Simulation summary

Formula & Symmetry & Method & Result \\
\hline
CaGa$_2$Sb$_2$O$_7$ & R32, #155 & LDA & lowest optical phonon at the zone centre (negative if imaginary) -98.70 cm⁻¹ \\
La3SbTe2 & Immm & r²SCAN & density 6.347 g/cm³; mean distance to the nearest neighbour 3.234 Å; lattice constant a 4.609 Å; lattice constant b 6.512 Å; lattice constant c 13.84 Å; mean distance from the La site to its 6 nearest neighbours 3.259 Å \\